Calculated properties

Crystal	Symmetry	Functional	Remark	Result	measured
AlB2(10-11)/TlInTe2(100) interface	-	r²SCAN+rVV10	-	shortest distance across 2.33 Å; interface dipole -0.129 eV	-
Ga2O3(010) (β-gallia structure) covered by Au(111)	-	r²SCAN+rVV10 with HSE06 band edges	-	electron barrier 1.78 eV	Au on Ga2O3 (β): Schottky barrier for electrons = 1.1 eV (n-type, e-beam evaporated contact, ideality factor 1.08, I-V)
P-3m1 Ta2C(01-11) on F-43m ZnS(110)	-	r²SCAN+rVV10	this method failed a lab check: work of separation	work of separation 1.69 J/m²	-
I4/mmm SrO2(001) on P42/mnm SnO2(100), fit 2	-	r²SCAN+rVV10 with HSE06 band edges	-	valence offset (film less substrate) 2.72 eV; conduction offset (film less substrate) 4.57 eV	-
Bi(0001) on Ga2O3(01−12) (corundum structure)	-	r²SCAN+rVV10	-	spacing 2.52 Å	-
R-3c LaCuO3(01-12) on C2/c Y2MoO6(100)	-	r²SCAN+rVV10	-	shortest distance across 2.16 Å; interface dipole -1.03 eV	-
Nb2AlC(10-10)/bcc W(110) interface, coincidence cell 2	-	r²SCAN+rVV10	-	work of separation 3.71 J/m²; shortest distance across 2.21 Å; contact potential -0.776 eV	-
Ti2CuGa	P4/mmm	r2SCAN meta-GGA	-	theoretical band gap 0.00 eV	-
Cmc21 Y3GaO6(110) on P-3m1 Tm2O2S(01-11)	-	r²SCAN+rVV10 with HSE06 band edges	4f levels left out	valence offset (film less substrate) -1.77 eV; conduction offset (film less substrate) -0.464 eV	-
P63/mmc YCuO2(11-22) on Pm-3m BaZrO3(100)	-	r²SCAN+rVV10 with HSE06 band edges	-	valence offset (film less substrate) 0.580 eV; conduction offset (film less substrate) -0.171 eV	-
Zr2InN(0001)/La2Si2O7(011) interface	-	r²SCAN+rVV10	-	shortest distance across 2.09 Å; interface dipole 3.16 eV	-
AlOF	Pmmn	r2SCAN meta-GGA	-	smallest cell that fits Ge(001) within 2% 145 Å²; strain at the best simple match to Ge(001) 10.1 %	-
TiAl3(001)/Ca4Al6O13(100) interface	-	r²SCAN+rVV10	this method failed a lab check: work of separation	work of separation 0.732 J/m²	-
BiInO3(100)/AgInS2(110) junction	-	r²SCAN+rVV10 with HSE06 band edges	-	valence offset (film less substrate) -0.981 eV; conduction offset (film less substrate) 1.40 eV	-
δ-NbN(100)/rhombohedral Al2O3(01-12) interface	-	r²SCAN+rVV10	-	shortest distance across 2.09 Å; interface dipole -0.561 eV	-
Hf(10-11)/cubic La2O3(110) interface	-	r²SCAN+rVV10	this method failed a lab check: work of separation	work of separation 1.94 J/m²	-